DFT results

Experiment gives CdS (P63mc) a band gap of 2.4 eV (greenockite). wurtzite cadmium(II) sulfide (P6$_3$mc) was studied in PBE+D3(BJ), where its computed smallest valence-to-conduction band gap at the same k-point equals 1.154 eV. Cd4SSeTe2 (R3m) was studied in DFT-r2SCAN, where its computed E$_{gap}$ equals 0.54 eV. Within PW91, Cs$_2$MoTlF$_6$ (Fm$\bar{3}$m) is found to have a maximum local spin moment of 2.518 Bohr magnetons. Within DFT (LDA), NaBi$_2$ (Fd$\bar{3}$m) is found to have an average volume per atom of 33.0 A^3/atom. Within DFT-PBEsol, Sc2AlGaO6 (Cm) is found to have an E$_f$ of -2.97 eV atom⁻¹. BiSbO4 (P-4m2) (at 5 GPa) was studied in revTPSS, where its DOS within ~0.2 eV of E$_F$ equals 0.162 states/eV per atom. ordered W$_{0.5}$Mo$_{0.5}$Te$_2$ (Pmma) (ε_[001] = +1%, uniaxial) was studied in rVV10, where its strain energy E$_s$ equals 0.879 meV atom⁻¹ and its applied uniaxial stress (σ > 0 for tension) equals 1.047 GPa. CaBaSn$_2$O$_6$ (Amm2) (under 8 GPa pressure) was studied in DFT-PBE, where its unit cell dimension a equals 4.095 Å, its lattice parameter b equals 8.003 Å, its unit-cell parameter c equals 8.153 Å, its D$_{calc}$ equals 6.350 g/cc, its mean nearest-neighbour distance equals 2.144 Å and its average distance from the Ba site to its 8 nearest neighbors equals 2.765 Å.